Simulation summary

According to r2SCAN+rVV10, the (311) surface of HoErReB6 [Pbam] has a surface formation energy of 2.8 J/m2.

According to r2SCAN+rVV10, the (03-1) surface of BeZr4Ta2Br12 [P-1] has a surface formation energy of 0.3 J/m2.